{"compound": "amorphous InGaZnO4", "system": "O atom (bonded to 1 In and 2 Ga; 2.70 Å from the defect) at interstitial H (charge -1; as a hydroxyl; nearest metals Ga at 2.5 Å, Ga at 2.5 Å, Ga at 2.8 Å, Ga at 2.9 Å and In at 3.0 Å)", "method": "LAK on r2SCAN geometries", "remark": "such values missed their lab check; a learned potential made the glass; metals trap two of the electrons, and in HSE06 such forms are almost never as stable as charge +1; includes a lasting rearrangement of the glass", "¹⁷O QCC (C_Q) [MHz]": 3.21}
{"compound": "2H-aluminum nitride", "system": "Al on the N site, charge +3, spin 1/2, about C1 symmetry, nucleus: Al with 3 N at 1.83 to 1.87 Å and 1 Al at 2.54 Å, 2.54 Å from the atom with the most spin", "method": "PBEsol on HSE06 geometries", "remark": "this charge is never the stable one", "e²qQ/h of ²⁷Al [MHz]": 13.9, "spin-up minus spin-down electron count in the atom's Voronoi cell [electrons]": 0.096}